Within WC, Ba4SrO5 (I4/m, #87) is found to have an E_f of -2.86 eV per atom.

Sr2CuSi (Amm2, #38) was studied in r²SCAN, where its E_f equals -0.30 eV per atom.

Within r²SCAN, BaSr3O4 (Cmmm, #65) is found to have an E_f of -2.90 eV per atom.

Cd3HgZn2Se6 (Cm, #8) was studied in PET-OMAD-S (machine-learned potential), where its E_f equals -0.52 eV per atom.

Hf3Ru2Co (P4/mmm, #123) was studied in PET-OMat-S (machine-learned potential), where its E_f equals -0.65 eV per atom.

Ti3AuRh2 (P4/mmm, #123) was studied in PET-OMat-S (machine-learned potential), where its E_f equals -0.62 eV per atom.

Within GGA-PBEsol, Ca2NiPt3 (R-3m) is found to have an E_f of -0.80 eV per atom.

Ba2ZnNAs (P2_1/m, #11) was studied in PET-OMat-S (machine-learned potential), where its E_f equals -0.75 eV per atom.

Within optB88-vdW, Mg2Rh3In (Cmmm, #65) is found to have an E_f of -0.52 eV per atom.

Ta2ZnAl (Amm2) was studied in r2SCAN+SOC, where its E_f equals -0.17 eV per atom.

ScAuAg (I4mm, #107) was studied in PET-MAD-S 1.6 (machine-learned potential), where its E_f equals -0.60 eV per atom.

Within LDA, AuInAg (R-3m, #166) (remark: doubtful: it includes the strain energy of another functional's geometry) is found to have an E_f of -0.05 eV per atom.

BeCd2Zn2S5 (Imm2) was studied in r²SCAN, where its E_f equals -0.92 eV per atom.

Within LAK, In2Ga2N3As (Pmm2, #25) (remark: doubtful: it includes the strain energy of another functional's geometry) is found to have an E_f of -0.20 eV per atom.

Hf2NbAlC4 (Pmmm, #47) was studied in GGA-PBEsol, where its E_f equals -0.50 eV per atom.

Within PET-OMAD-S (machine-learned potential), Ti3Mo2Ge3C8 (P3m1, #156) is found to have an E_f of 0.31 eV per atom.

Within r²SCAN, MgCd2Hg2Te5 (Imm2) is found to have an E_f of -0.51 eV per atom.

Within TPSS, stannite Cu2CdSnS4 (I-42m, #121) (remark: doubtful: it includes the strain energy of another functional's geometry) is found to have an E_f of -0.37 eV per atom.

NbRu3 (P63/mmc) was studied in HSE (remark: doubtful: it includes the strain energy of another functional's geometry), where its E_f equals -0.19 eV per atom.

CoNi2InSb (P3m1, #156) was studied in PET-OMat-S (machine-learned potential), where its E_f equals -0.02 eV per atom.

MnCoNi10 (C2/m) was studied in SOGGA, where its E_f equals -0.03 eV per atom.

Within SCAN+rVV10, Pb5SnTe6 (C2/m, #12) is found to have an E_f of -0.34 eV per atom.

MgCd3Hg2Te6 (P3m1) was studied in AM05, where its E_f equals -0.39 eV per atom.

MoGeO2 (C2/m) was studied in MS0 (remark: doubtful: it includes the strain energy of another functional's geometry), where its E_f equals -1.24 eV per atom.